α-cristobalite SiO2(101) with 4.9 single silanols per nm², reaction O-WCl5* + NH3 → O-WCl4(NH2)* + HCl (co-reactant's ligand exchange; following O-H* + WCl6 → O-WCl5* + HCl; the grafted W is bonded to one O of the surface), 1.63 nm² cell by HSE06-D3(BJ)//r²SCAN+rVV10 with a ωB97M-V cluster correction (remark: r2SCAN+rVV10 missed its lab check on barriers) -> activation barrier (largest rise from a minimum to a saddle) 1.22 eV, transition-state energy (relative to the separated reactants) 0.61 eV, reverse barrier (largest rise from a minimum to a saddle) 1.11 eV
Ge(100)-(2×1) saturated with coadsorbed OH and H (one of each per dimer, OH in a same-side arrangement along the row), etch step (*Ge)2(*GeH)Ge(OH) + H2O(g) → (*Ge)2Ge(OH)2 + *GeH2 (H2O breaking the Ge-Ge dimer bond), at the Ge that starts bonded to O at 1.80, Ge at 2.44, Ge at 2.45 and Ge at 2.51 Å, whose 2.51 Å bond breaks, 1.28 nm² cell by HSE06-D3(BJ)//r²SCAN+rVV10 with a ωB97M-V cluster correction (remark: r2SCAN+rVV10 missed its lab check on barriers) -> activation barrier (from the adsorbed state) 1.32 eV, transition-state energy (relative to the separated reactants) 0.70 eV, reverse barrier 0.91 eV